First-principles data

- low-density a-InGaZnO4 (ρ = 5.53 g/cm³), Ga atom (neighbours O at 1.79, 1.83, 1.89 and 1.95 Å; nearest metal Zn at 2.82 Å; 3.06 Å from the defect) at an O vacancy (charge +2; the missing O was bonded to 1 In and 2 Ga; nearest metals In at 2.3 Å, Ga at 2.5 Å, Zn at 2.9 Å, Ga at 3.1 Å and Ga at 3.5 Å): HSE06 ΔSCF on r2SCAN geometries (remark: not checked against measurements; a learned potential made the glass; without the cell's charged background, about 0.2 eV higher per unit of positive charge) EB(Ga 2p) − ⟨EB(Ga 2p, defect-free film)⟩ 0.48 eV